Computed values

| Crystal | Symmetry | System | Method | Remark | Formation enthalpy [eV] |
|---|---|---|---|---|---|
| Ga3AlN2As2 | Cmm2 | neutral Al vacancy, 32-atom cell, from the pure elements | RPBE | doubtful: it includes the strain energy of another functional's geometry | 1.79 |
| Pd<sub>6</sub>GeSi<sub>2</sub> | P3, No. 143 | neutral silicon-on-palladium antisite defect (Si<sub>Pd</sub>) (11-fold site), 27-atom supercell, elemental reference states | PET-MAD-S 1.6 (machine-learned potential) | - | 1.78 |
| RhCoAl<sub>2</sub> | P4/mmm, No. 123 | neutral aluminum-site vacancy (V<sub>Al</sub>), 32-atom supercell, elemental reference states | DFT-PBE | - | 2.84 |
| CaPbTi2O6 | Pmm2 | neutral O vacancy (site 4 of 4), 30-atom cell, from the pure elements | MACE-MPA-0 (machine-learned potential) | doubtful: it relaxed to a cell whose proportions differ from the given one's by over 8% | 4.96 |
| theta-aluminum oxide | - | neutral aluminum-site vacancy (V<sub>Al</sub>) (6-fold site), 30-atom supercell, Al-rich conditions | DFT-PBE | - | 12.18 |
| ordered Sn<sub>0.5</sub>Si<sub>0.5</sub>O<sub>2</sub> | C222<sub>1</sub>, No. 20 | neutral copper interstitial defect (Cu<sub>i</sub>), 24-atom supercell, elemental reference states | revTPSS | doubtful: it includes the strain energy of another functional's geometry | 2.05 |
| LiSnCl3 | R3c | neutral Li interstitial, 30-atom cell, from the pure elements | DFT-PBEsol | doubtful: it includes the strain energy of another functional's geometry | -0.64 |
| 2H-silicon carbide | - | neutral carbon-site vacancy (V<sub>C</sub>), 36-atom supercell, Si-rich conditions | PBE+D3(BJ) | doubtful: it includes the strain energy of another functional's geometry | 4.53 |
| YSc<sub>2</sub>N<sub>3</sub> | P4/mmm, No. 123 | neutral nitrogen-site vacancy (V<sub>N</sub>) (next to 6 Sc), 48-atom supercell, elemental reference states | DFT (LDA) | - | 3.77 |
| alpha-tungsten disilicide | - | neutral silicon-site vacancy (V<sub>Si</sub>), 27-atom supercell, Si-rich conditions | DFT-PBE | doubtful: it includes the strain energy of another functional's geometry | 2.50 |
| 1T-titanium(IV) sulfide | P-3m1, No. 164 | neutral sulfur self-interstitial (S<sub>i</sub>), +1% biaxial (0001) strain, 27-atom supercell, Ti-rich conditions | rev-vdW-DF2 | - | 3.87 |
| silver diphosphide | P2<sub>1</sub>/c, No. 14 | neutral hydrogen interstitial defect (H<sub>i</sub>), 24-atom supercell, elemental reference states | DFT-PBEsol | - | 1.23 |
| ordered Mg<sub>0.25</sub>Zn<sub>0.75</sub>O | Pm, No. 6 | neutral oxygen self-interstitial (O<sub>i</sub>), 32-atom supercell, elemental reference states | PBE+D3 | doubtful: it includes the strain energy of another functional's geometry | 1.49 |
| thortveitite-type yttrium pyrosilicate | - | neutral yttrium-site vacancy (V<sub>Y</sub>), 33-atom supercell, elemental reference states | BLYP | doubtful: it includes the strain energy of another functional's geometry | 14.62 |
| Li<sub>7</sub>SbO<sub>6</sub> | R3, No. 146 | neutral lithium-site vacancy (V<sub>Li</sub>) (site 3 of 3), 28-atom supercell, elemental reference states | PET-OMat-S+D3(BJ) (machine-learned potential) | - | 4.03 |
| ordered HgS<sub>0.5</sub>Te<sub>0.5</sub> | P6<sub>3</sub>mc, No. 186 | neutral mercury-site vacancy (V<sub>Hg</sub>) (next to 1 S and 3 Te), 32-atom supercell, elemental reference states | DFT-PBEsol | - | 1.01 |
| LiCrAsBr | P3m1, No. 156 | neutral chromium-on-lithium antisite defect (Cr<sub>Li</sub>), 36-atom supercell, elemental reference states | DFT-PBE | - | 2.27 |
| L12 TaIr3 | Pm-3m | neutral Ta vacancy, 32-atom cell, Ir-rich | DFT-PBEsol | - | 2.58 |
| NbWTe₄ | P-6m2, No. 187 | neutral vacancy on the Te sublattice (next to 3 W), 24-atom host supercell, chemical potentials taken from the elemental phases | MACE-MPA-0 (machine-learned potential) | doubtful: it includes the strain energy of another functional's geometry | 2.42 |
| CaCN2 | R-3m | neutral C vacancy, 52-atom cell, from the pure elements | DFT-PBE | doubtful: it includes the strain energy of another functional's geometry | 2.79 |
| Y<sub>2</sub>ScGaN<sub>4</sub> | R3m, No. 160 | neutral oxygen interstitial defect (O<sub>i</sub>), 32-atom supercell, elemental reference states | r2SCAN+D3(BJ) | doubtful: it includes the strain energy of another functional's geometry | -0.04 |
| C15 SrRh<sub>2</sub> | - | neutral strontium-site vacancy (V<sub>Sr</sub>), 24-atom supercell, Sr-rich conditions | r2SCAN+rVV10 | doubtful: it includes the strain energy of another functional's geometry | 3.17 |
| gamma-germanium(IV) nitride | - | neutral germanium-site vacancy (V<sub>Ge</sub>) (4-fold site), 28-atom supercell, Ge-rich conditions | DFT-PBEsol | - | 8.23 |
| Cu<sub>2</sub>SnBi | P-6m2, No. 187 | neutral bismuth-on-copper antisite defect (Bi<sub>Cu</sub>), 32-atom supercell, elemental reference states | DFT-PBEsol | - | 1.46 |